Calculated properties

When InCrO₃ (space group No. 148) is calculated with r²SCAN+U, the energy above hull is 42 meV/atom and the density is 6.36 g/cm³. When MgMoRh2 (space group P4/mmm) is calculated with r²SCAN, the field gradient's asymmetry (Rh) is 0.00. When ScNi4B (space group P6/mmm) is calculated with r²SCAN, the volume is 11 Å³ per atom. When Ta₂Nb₅Cr (space group No. 55) is calculated with r²SCAN, the net moment is 0.0 μB per atom.